r²SCAN with spin–orbit coupling predicts that triclinic C14H8Cl2N2O4 (P-1, #2) has a valence-band spin splitting Δv of 0.00 meV, a k-linear spin-splitting coefficient of the valence band of 0.00 eV Å, a spin splitting of the conduction band of 0.00 meV and a spin-splitting strength α in the conduction band of 0.00 eV Å.
r²SCAN with spin–orbit coupling gives monoclinic Ba3C5F2La2O15 (C2/m, #12) a valence-band spin splitting Δv of 0.00 meV, a k-linear spin-splitting coefficient of the valence band of 0.00 eV Å, a spin splitting of the conduction band of 0.00 meV and a spin-splitting strength α in the conduction band of 0.00 eV Å.
r²SCAN with spin–orbit coupling predicts that orthorhombic Cs3F2I (Immm, #71) has a valence-band spin splitting Δv of 0.00 meV, a k-linear spin-splitting coefficient of the valence band of 0.00 eV Å, a spin splitting of the conduction band of 0.00 meV and a spin-splitting strength α in the conduction band of 0.00 eV Å.
r²SCAN with spin–orbit coupling gives LaNb3O9 (C2) a valence-band spin splitting Δv of 0.00 meV and a spin splitting of the conduction band of 23 meV.
r²SCAN with spin–orbit coupling gives monoclinic F5KN2O2S (P21/m, #11) a valence-band spin splitting Δv of 0.00 meV, a k-linear spin-splitting coefficient of the valence band of 0.00 eV Å, a spin splitting of the conduction band of 0.00 meV and a spin-splitting strength α in the conduction band of 0.00 eV Å.
r²SCAN with spin–orbit coupling gives C3H3KN10O2 (P-1) a valence-band spin splitting Δv of 0.00 meV, a k-linear spin-splitting coefficient of the valence band of 0.00 eV Å, a spin splitting of the conduction band of 0.00 meV and a spin-splitting strength α in the conduction band of 0.00 eV Å.
r²SCAN with spin–orbit coupling predicts that Li6Sn2O7 (P-1) has a valence-band spin splitting Δv of 0.00 meV, a k-linear spin-splitting coefficient of the valence band of 0.00 eV Å, a spin splitting of the conduction band of 0.00 meV and a spin-splitting strength α in the conduction band of 0.00 eV Å.
r²SCAN with spin–orbit coupling predicts that tetragonal ClHYb (P4/nmm, #129) has a valence-band spin splitting Δv of 0.00 meV, a k-linear spin-splitting coefficient of the valence band of 0.00 eV Å, a spin splitting of the conduction band of 0.00 meV and a spin-splitting strength α in the conduction band of 0.00 eV Å.
r²SCAN with spin–orbit coupling gives Ca2InGaO5 (Cmc21) a valence-band spin splitting Δv of 2 meV and a spin splitting of the conduction band of 0.00 meV.
r²SCAN with spin–orbit coupling predicts that monoclinic P3SbSr6 (P21/m, #11) has a valence-band spin splitting Δv of 0.00 meV, a k-linear spin-splitting coefficient of the valence band of 0.00 eV Å, a spin splitting of the conduction band of 0.00 meV and a spin-splitting strength α in the conduction band of 0.00 eV Å.
r²SCAN with spin–orbit coupling predicts that triclinic C4H4O5N (P-1, #2) has a valence-band spin splitting Δv of 0.00 meV, a k-linear spin-splitting coefficient of the valence band of 0.00 eV Å, a spin splitting of the conduction band of 0.00 meV and a spin-splitting strength α in the conduction band of 0.00 eV Å.
r²SCAN with spin–orbit coupling predicts that monoclinic AcRbS4Sn (P21/m, #11) has a valence-band spin splitting Δv of 0.00 meV, a k-linear spin-splitting coefficient of the valence band of 0.00 eV Å, a spin splitting of the conduction band of 0.00 meV and a spin-splitting strength α in the conduction band of 0.00 eV Å.
r²SCAN with spin–orbit coupling gives monoclinic YCl3·6H2O (P2/c, #13) a valence-band spin splitting Δv of 0.00 meV, a k-linear spin-splitting coefficient of the valence band of 0.00 eV Å, a spin splitting of the conduction band of 0.00 meV and a spin-splitting strength α in the conduction band of 0.00 eV Å.
r²SCAN with spin–orbit coupling gives Na2Y2B2TeO10 (P21/c) a valence-band spin splitting Δv of 0.00 meV, a k-linear spin-splitting coefficient of the valence band of 0.00 eV Å, a spin splitting of the conduction band of 0.00 meV and a spin-splitting strength α in the conduction band of 0.00 eV Å.
r²SCAN with spin–orbit coupling predicts that orthorhombic AlCsO4Si (Pna21, #33) has a valence-band spin splitting Δv of 0.00 meV and a spin splitting of the conduction band of 0.00 meV.
r²SCAN with spin–orbit coupling gives monoclinic Al(OH)2Br·2H2O (C2/c, #15) a valence-band spin splitting Δv of 0.00 meV, a k-linear spin-splitting coefficient of the valence band of 0.00 eV Å, a spin splitting of the conduction band of 0.00 meV and a spin-splitting strength α in the conduction band of 0.00 eV Å.
r²SCAN with spin–orbit coupling predicts that orthorhombic B2CaS4 (Cccm, #66) has a valence-band spin splitting Δv of 0.00 meV, a k-linear spin-splitting coefficient of the valence band of 0.00 eV Å, a spin splitting of the conduction band of 0.00 meV and a spin-splitting strength α in the conduction band of 0.00 eV Å.
r²SCAN with spin–orbit coupling predicts that orthorhombic Li2NiO2 has a valence-band spin splitting Δv of 0.00 meV, a k-linear spin-splitting coefficient of the valence band of 0.00 eV Å, a spin splitting of the conduction band of 0.00 meV and a spin-splitting strength α in the conduction band of 0.00 eV Å.
r²SCAN with spin–orbit coupling gives olivine-type sodium tetrachlorozincate a valence-band spin splitting Δv of 0.00 meV, a k-linear spin-splitting coefficient of the valence band of 0.00 eV Å, a spin splitting of the conduction band of 0.00 meV and a spin-splitting strength α in the conduction band of 0.00 eV Å.
r²SCAN with spin–orbit coupling predicts that Pa2TeO8 (C2/m) has a valence-band spin splitting Δv of 0.00 meV, a k-linear spin-splitting coefficient of the valence band of 0.00 eV Å, a spin splitting of the conduction band of 0.00 meV and a spin-splitting strength α in the conduction band of 0.00 eV Å.
r²SCAN with spin–orbit coupling predicts that rhombohedral AuGaO2 (R-3m, #166) has a valence-band spin splitting Δv of 0.00 meV, a k-linear spin-splitting coefficient of the valence band of 0.00 eV Å, a spin splitting of the conduction band of 0.00 meV and a spin-splitting strength α in the conduction band of 0.00 eV Å.
r²SCAN with spin–orbit coupling predicts that orthorhombic BrGaS (Pca21, #29) has a valence-band spin splitting Δv of 240 meV, a spin splitting of the conduction band of 0.00 meV and a spin-splitting strength α in the conduction band of 0.06 eV Å.
r²SCAN with spin–orbit coupling gives tetragonal BaN4SrTi2 (P4mm, #99) a valence-band spin splitting Δv of 0.00 meV and a spin splitting of the conduction band of 0.00 meV.
r²SCAN with spin–orbit coupling gives tetragonal Ag2MgSe4Si (I-42m, #121) a valence-band spin splitting Δv of 0.00 meV, a k-linear spin-splitting coefficient of the valence band of 0.06 eV Å, a spin splitting of the conduction band of 0.00 meV and a spin-splitting strength α in the conduction band of 0.05 eV Å.